DFT results

With r²SCAN+rVV10, we obtain for Eu4BiSbO in I4mm a volume of 28.5 Å³ per atom. With r²SCAN+rVV10, we obtain for Rb2TlScBr6 in Fm-3m a volume of 37.4 Å³ per atom.